First-principles data

tetragonal Cs2Mg2RhSb3O12 in P-4
functional: DFT-PBEsol
formation energy per atom: -1.7 eV atom⁻¹